- orthorhombic SrCuInS3 (Cmcm), Br dopant on a S site (5-fold site), substitution level 1/18: DFT-HSE06 theoretical maximum gap around the Fermi energy 1.340 eV, theoretical electronic gap between occupied and empty levels 0.000 eV
- hexagonal Sc2AsTe (P63/mmc), neutral As self-interstitial, 32-atom cell, μi = μi(pure element): DFT-r2SCAN defect formation enthalpy ΔHf 3.73 eV
- tetragonal Mg5Ta4 (I4/mmm): DFT-r2SCAN density 7.909 g/cc, mean nearest-neighbour (NN) spacing 2.835 Å, unit-cell parameter a 10.11 Å, lattice parameter c 3.472 Å, average distance d_avg from Ta to the 12 nearest atoms 3.034 Å
- monoclinic HgZn2SSe2 (Pm), Al dopant on a Zn site (site 2 of 4), substitution level 1/8: TPSS (remark: doubtful: it includes the strain energy of another functional's geometry) substitutional energy 0.17 eV
- tetragonal Y4ZnAl3 (P4/mmm), Hf dopant on an Y site (next to 4 Al and 4 Zn), doped with 25% hafnium: SG4 density of electronic states g(E) within roughly 0.4 eV on either side of the Fermi level 0.542 states/eV per atom
- orthorhombic SmVO3 (Pnma): DFT-HSE06 total magnetic moment per atom 1.40 μB per atom
- Cu2MnGaSe4 (I-42m), neutral Cu-on-Mn antisite, 32-atom cell, from the pure elements: DFT-PBEsol defect formation enthalpy ΔHf 0.46 eV
- orthorhombic Rh3Ga (Pmmn): DFT-PBEsol bulk modulus K 247 GPa
- Mg9Si5 (P63/m), Li substituting for Si (site 2 of 3), 1 in 10: DFT (LDA) substitutional energy 0.86 eV
- tetragonal VW (P4/nmm), (110)-oriented surface, t_film = 8.7 Å: DFT-PBEsol density of electronic states g(E) within roughly 0.2 eV on either side of the Fermi level 0.948 states/eV per atom
- monoclinic Co2Pt3Ni4 (C2/m), neutral Co-on-Pt antisite (next to 4 Co, 6 Ni and 2 Pt), 36-atom cell, μi = μi(pure element): MACE-MPA-0 (machine-learned potential) defect formation enthalpy ΔHf 0.20 eV
- BaSr, (10-10) slab, thickness ~11 Å, Cs replacing the outermost Ba atoms: DFT-PBEsol mean nearest-neighbour (NN) spacing 4.138 Å, height difference Δz between the highest and lowest atoms 10.71 Å, distance from a substituent to the closest unsubstituted atom of the slab 4.715 Å